We ran r2SCAN on SrLa$_{2}$PtO$_{5}$ (P4/mbm) and found that its mean Bader charge (Sr) is 1.64 e, its mean Bader charge (La) is 2.07 e, its mean Bader charge (Pt) is 0.69 e and its mean Bader charge (O) is -1.29 e.
When Cu2CdGeTe2S2 (Fmm2) is calculated with r2SCAN, the electron effective mass is 0.20 electron masses.